Calculated properties

tetragonal F₄W (space group I4/mmm, no. 139) was studied in LDA, where its density of electronic states g(E) within roughly 0.2 eV on either side of the Fermi level equals 0.925 states/eV per atom, its G_H equals 50.69 GPa, its VRH-averaged elastic modulus E equals 127.8 GPa, its second-order elastic constant C11 equals 429.0 GPa, its second-order elastic constant C12 equals 28.41 GPa and its second-order elastic constant C13 equals 8.98 GPa.

Within r2SCAN+rVV10, rhombohedral Ni₂Se₃ (space group R-3m, no. 166) (in the Pt₂Se₃ lattice) is found to have a density of electronic states g(E) within roughly 0.2 eV on either side of the Fermi level of 0.490 states/eV per atom.

Within vdW-DF-cx, orthorhombic AgIr₂PtW₄ (space group Pmm2, no. 25) ((001) plane strained biaxially by +1%, remaining dimensions unchanged) is found to have a density of electronic states g(E) within roughly 0.2 eV on either side of the Fermi level of 0.544 states/eV per atom.

rhombohedral CrMn₃Re₂ (space group R-3m, no. 166) was studied in r2SCAN, where its density of electronic states g(E) within roughly 0.2 eV on either side of the Fermi level equals 0.725 states/eV per atom, its G_H equals 170.6 GPa, its VRH-averaged elastic modulus E equals 439.9 GPa, its second-order elastic constant C11 equals 573.0 GPa, its second-order elastic constant C12 equals 245.3 GPa and its second-order elastic constant C13 equals 223.2 GPa.

monoclinic Se₄TiZr (space group P2/m, no. 10) (-3% isotropic strain within the (001) plane) was studied in r2SCAN+rVV10, where its density of electronic states g(E) within roughly 0.2 eV on either side of the Fermi level equals 0.134 states/eV per atom.

Within MS1, tetragonal CuMo₄Ti₅ (space group P4/mmm, no. 123) is found to have a density of electronic states g(E) within roughly 0.2 eV on either side of the Fermi level of 1.304 states/eV per atom.

Within rVV10, orthorhombic CrFeH (space group Pmma, no. 51) ((100) plane strained biaxially by +1.5%, remaining dimensions unchanged) is found to have a density of electronic states g(E) within roughly 0.2 eV on either side of the Fermi level of 0.810 states/eV per atom.

tetragonal Cr₅V₃ (space group P4/mmm, no. 123) (-1% isotropic strain within the (110) plane) was studied in rMS-RPBEl, where its density of electronic states g(E) within roughly 0.2 eV on either side of the Fermi level equals 0.618 states/eV per atom.

Within TM, orthorhombic AgIn₅ (space group Cmmm, no. 65) (+1.6% isotropic strain within the (100) plane) is found to have a density of electronic states g(E) within roughly 0.2 eV on either side of the Fermi level of 0.438 states/eV per atom.

Within r2SCAN+SOC, orthorhombic C₂Mo₂Zr (space group Immm, no. 71) is found to have a density of electronic states g(E) within roughly 0.2 eV on either side of the Fermi level of 0.549 states/eV per atom.

Within PBEsol+SOC, NdCuIn3 (space group I4mm) is found to have a density of electronic states g(E) within roughly 0.2 eV on either side of the Fermi level of 1.292 states/eV per atom, a largest local magnetic moment (spin contribution) of 3.142 Bohr magnetons and a highest atom-resolved orbital moment m_L in absolute value of 2.368 Bohr magnetons.

monoclinic CrMnSi₂ (space group P2₁, no. 4) was studied in r2SCAN, where its density of electronic states g(E) within roughly 0.2 eV on either side of the Fermi level equals 0.268 states/eV per atom, its degree of spin polarisation around E_F equals -47.98 % and its largest local magnetic moment (spin contribution) equals 1.899 Bohr magnetons.

Within PBEsol, hexagonal La₃Mg₃NiPd₂ (space group P-62m, no. 189) is found to have a density of electronic states g(E) within roughly 0.2 eV on either side of the Fermi level of 0.754 states/eV per atom.

Within HSEsol, monoclinic NbPdSe₆Ta (space group Cm, no. 8) is found to have a density of electronic states g(E) within roughly 0.2 eV on either side of the Fermi level of 0.125 states/eV per atom.

Within PBEsol, Y4Ag2InGa (space group R-3m) is found to have a density of electronic states g(E) within roughly 0.2 eV on either side of the Fermi level of 0.877 states/eV per atom.

tetragonal Ag₂F₃ (space group P4/mmm, no. 123) was studied in HSE06 (remark: doubtful: the run may have ended in a false, metastable or unconverged electronic or spin state), where its density of electronic states g(E) within roughly 0.2 eV on either side of the Fermi level equals 0.262 states/eV per atom.

Within r2SCAN, tetragonal CaPd₂Sn₂ (space group I4/mmm, no. 139) is found to have a density of electronic states g(E) within roughly 0.2 eV on either side of the Fermi level of 0.475 states/eV per atom.

Within WC, monoclinic As₂AuIn (space group C2/m, no. 12) (-0.8% isotropic strain within the (001) plane) is found to have a density of electronic states g(E) within roughly 0.2 eV on either side of the Fermi level of 0.248 states/eV per atom and an average band velocity magnitude at E_F of 8.851 10⁵ m/s.

Within PBEsol, Fe2CoAl2Ga2 (space group Fmmm) (-4.5% biaxial strain in the (001) plane) is found to have a density of electronic states g(E) within roughly 0.2 eV on either side of the Fermi level of 0.550 states/eV per atom, an energy difference ΔE with respect to the unstrained lattice of 71.52 meV/atom and a mean in-plane normal stress in the tension-positive convention of -21.39 GPa.

orthorhombic H₃OV (space group Aem2, no. 39) was studied in r2SCAN+D3(BJ), where its density of electronic states g(E) within roughly 0.2 eV on either side of the Fermi level equals 0.203 states/eV per atom, its degree of spin polarisation around E_F equals 100 % and its largest local magnetic moment (spin contribution) equals 1.883 Bohr magnetons.

Pd2Sn3 (space group P63/mmc) was studied in BLYP, where its density of electronic states g(E) within roughly 0.2 eV on either side of the Fermi level equals 0.353 states/eV per atom.

Within LDA, trigonal Co₃Pt₂ (space group P-3m1, no. 164) (in the Co₃Ni₂ lattice) is found to have a density of electronic states g(E) within roughly 0.2 eV on either side of the Fermi level of 1.879 states/eV per atom and a largest local magnetic moment (spin contribution) of 0.618 Bohr magnetons.

hexagonal MoNi₃ (space group P6₃/mmc, no. 194) was studied in HSE06, where its density of electronic states g(E) within roughly 0.2 eV on either side of the Fermi level equals 0.626 states/eV per atom, its G_H equals 95.78 GPa, its VRH-averaged elastic modulus E equals 254.7 GPa, its ΔE relative to Pmmn equals 80.03 meV/atom, its polycrystalline Poisson's ratio ν (Hill average) equals 0.329 and its speed of sound (longitudinal, polycrystalline) equals 6.186 km/s.

Ni3Ga2Se2 (space group R-3m) was studied in r2SCAN, where its density of electronic states g(E) within roughly 0.2 eV on either side of the Fermi level equals 0.511 states/eV per atom.

hexagonal AuLaSn (space group P6₃mc, no. 186) was studied in r2SCAN (remark: doubtful: the average over energy may be far from the value at the Fermi level itself, and can even change the other way), where its density of electronic states g(E) within roughly 0.2 eV on either side of the Fermi level equals 0.197 states/eV per atom.

Experiment gives unstrained GeMn3 (D0_19, P63/mmc) an ordered moment of 2.4 μB (for Mn, 77 K, composition Mn3.4Ge). cubic GeMn₃ (space group Pm-3m, no. 221) (strained +3% in shear between [001] and [110]) was studied in mBEEF, where its density of electronic states g(E) within roughly 0.2 eV on either side of the Fermi level equals 0.839 states/eV per atom, its average band velocity magnitude at E_F equals 1.580 10⁵ m/s, its degree of spin polarisation around E_F equals -76.97 % and its largest local magnetic moment (spin contribution) equals 2.403 Bohr magnetons.

Within optB88-vdW, trigonal SnTe₂ (space group P-3m1, no. 164) is found to have a density of electronic states g(E) within roughly 0.2 eV on either side of the Fermi level of 0.642 states/eV per atom and an average band velocity magnitude at E_F of 8.082 10⁵ m/s.

tetragonal AsGa₄N₂Sb (space group P-4m2, no. 115) was studied in SCAN, where its density of electronic states g(E) within roughly 0.2 eV on either side of the Fermi level equals 0.222 states/eV per atom.

hexagonal Co₇Fe (space group P-6m2, no. 187) was studied in r2SCAN, where its density of electronic states g(E) within roughly 0.2 eV on either side of the Fermi level equals 0.907 states/eV per atom, its degree of spin polarisation around E_F equals -73.80 % and its largest local magnetic moment (spin contribution) equals 2.870 Bohr magnetons.

Within r2SCAN+SOC, CaAg6Pb2 (space group P4/mmm) (remark: doubtful: the k-mesh, or the interpolation on it, may be too coarse) is found to have a density of electronic states g(E) within roughly 0.2 eV on either side of the Fermi level of 0.362 states/eV per atom.

Within PBEsol+SOC, tetragonal Co₂GeLaSb (space group P4/nmm, no. 129) is found to have a density of electronic states g(E) within roughly 0.2 eV on either side of the Fermi level of 0.877 states/eV per atom, a largest local magnetic moment (spin contribution) of 0.695 Bohr magnetons and a highest atom-resolved orbital moment m_L in absolute value of 0.062 Bohr magnetons.

Within HISS, trigonal HfNbSe₂Te₂ (space group P3m1, no. 156) is found to have a density of electronic states g(E) within roughly 0.2 eV on either side of the Fermi level of 0.407 states/eV per atom.